DFT results

DFT (PBEsol) run on tetragonal Ti2FePtCo2Al2 in P-4m2 finished: density = 8.489 g/cm³, mean distance to the nearest neighbour = 2.514 Å, lattice constant a = 4.053 Å, lattice constant c = 6.175 Å, mean distance from the Pt site to its 8 nearest neighbours = 2.598 Å